Computed values

reaction of water with GeH(GeH3)2-H (a cluster model for germanium) that breaks the Ge-H bond in aqueous solution, 4 further explicit waters, in pure water, direct path with no adduct by LC-ωPBE-D3(BJ)/SMD//B3LYP-D4 (remark: this method missed its lab check) => G_rel of the reactant complex (RC) at 25 °C, with the infinitely separated reactants set to zero 20.2 kJ/mol, G(TS) − ΣG(isolated reactants) at 25 °C for Ge–O formation and Ge–H scission with transfer of 5 H 189.7 kJ/mol, relative free energy of the product complex (PC) at 25 °C, with the sum of the isolated reactants set to zero 25.8 kJ/mol
diamond-cubic Ge, vacancy complexed with a bismuth substitutional, net spin 1 μB at charge -2 and 0 μB at charge -3 by HISS + one-dimensional multiphonon theory with HSE06 coupling (remark: other routes probably dominate; such values missed their lab check badly, and real capture can be far faster) => direct multiphonon electron capture cross-section at 300 K, charge state -2 5e-18 cm²
CHCC_ads → CCC_ads + H_ads on aluminum-terminated theta-phase CuAl2(001) by rev-vdW-DF2 (remark: this method missed its lab check; the surface itself rearranges) => barrier height from the adsorbed reactant to the transition state 1.96 eV
clean (100) surface of TiN, reaction imidazole → N2C3H3* + H* (by N-H scission, with the H going to the surface's N), 1.16 nm² cell, gas at 10 Pa by transition-state theory on rev-vdW-DF2//r2SCAN+rVV10 (remark: this method missed its lab check on sticking probabilities; its electronic state is in doubt; the product can fall back, so it assumes a further step that takes 1 s; with estimated vibrations) => log10(r_net / s⁻¹) per site at 150 °C, competing reactions neglected -6.4, log10(r_net / s⁻¹) per site at 250 °C, competing reactions neglected -7.7, log10(r_net / s⁻¹) per site at 350 °C, competing reactions neglected -8.6, log10(r_net / s⁻¹) per site at 450 °C, competing reactions neglected -9.2
amorphous InGaZnO4 of low density (5.53 g/cm³), O atom (bonded to 2 In and 1 Ga; to 3 In and 1 Ga without the defect; 3.55 Å from the defect) at interstitial H (charge -1; as a hydroxyl; nearest metals Zn at 2.5 Å, Ga at 2.6 Å, In at 2.7 Å, Zn at 2.8 Å and Ga at 3.0 Å) by HSE06 on r2SCAN geometries (remark: such values missed their lab check; a learned potential made the glass; the structure isn't a minimum in HSE06; metals trap two of the electrons, and in HSE06 such forms are almost never as stable as charge +1; includes a lasting rearrangement of the glass) => electric quadrupole coupling constant C_Q of the O-17 nucleus -3.20 MHz
amorphous indium gallium zinc oxide with an atomic ratio of In:Ga:Zn = 1:3:2, In atom (bonded to 5 O; 3.31 Å from the defect) at interstitial H (charge -1; as a hydroxyl; nearest metals Zn at 2.6 Å, Ga at 2.6 Å, Ga at 2.7 Å, In at 3.3 Å and In at 3.3 Å) by HSE06 on r2SCAN geometries (remark: such values missed their lab check, which had only other elements; a learned potential made the glass; metals trap two of the electrons, and in HSE06 such forms are almost never as stable as charge +1) => ¹¹⁵In quadrupolar coupling constant C_Q 302 MHz
electron-induced heterolytic dissociation YCl3(PH3) → YCl3⁻ + PH3⁺ in the gas phase by ωB97M-V//ωB97X-D3(BJ) (remark: not checked against measurements) => thermochemical onset at 0 K 9.20 eV
cristobalite-like GeSe2 (I-42d, No. 122), tin replacing selenium by DD-RSH-CAM => nearest-neighbour Sn–Se distance, charge state +2 2.76 Å, Sn dopant offset from the lattice site at q = +2 1.79 Å, nearest-neighbour Sn–Ge distance, charge state 0 2.75 Å, Sn dopant offset from the lattice site at q = 0 1.04 Å, nearest-neighbour Sn–Ge distance, charge state -2 2.70 Å, Sn dopant offset from the lattice site at q = -2 0.92 Å
Al0.75Sc0.25N, layered hexagonal, buckling suppressed by constraint, La dopant on 8.33% of cation sites, clamped to the wurtzite phase's (0001) plane at 0% biaxial strain, one quasi-random Al32Sc12La4N48 cell by PBEsol (remark: not checked against measurements) => unit-cell parameter a 3.297 Å, c-axis lattice constant 4.650 Å
gaseous Te(SMe)2, name: bis(methanethiolato)tellurium by binary-encounter-Bethe (BEB) theory on Hartree-Fock orbitals with an ωB97M-V threshold (remark: not checked against measurements) => total electron-impact ionization cross section at 10 eV 0.682 Å², total electron-impact ionization cross section at 12 eV 2.11 Å², total electron-impact ionization cross section at 15 eV 4.70 Å², total electron-impact ionization cross section at 20 eV 8.91 Å², total electron-impact ionization cross section at 30 eV 14.3 Å², total electron-impact ionization cross section at 50 eV 18.0 Å²
hydroxylated m-HfO2(-111) with terminal and bridging OH coverages of 2.3 and 2.3 nm⁻², C atom (in C9H21O3Ti; bonded to 3 H and C; one of 6 alike) of the adsorbed product of the step O-H* + Ti(OiPr)4 → O-Ti(OiPr)3* + iPrOH, coverage 0.76 per nm² by r2SCAN on r2SCAN+rVV10 geometries (remark: the product may have lower forms) => initial-state Bader charge of C (no core hole) 0.00 e, q_Bader(C) with the core hole (hole charge included) -1.11 e, ΔN_Bader of the adsorbate (core-hole state minus ground state, overestimates charge transfer) 0.13, initial-state C 1s CLS range over like atoms (max − min) 0.41 eV
gas-phase dissociation Ir(acac)(chd)⁺ → Ir(chd)⁺ + acac, acac: acetylacetonato, chd: 1,3-cyclohexadiene by ωB97M-V//ωB97X-D3(BJ) (remark: not checked against measurements) => ΔE_diss(0 K) 4.40 eV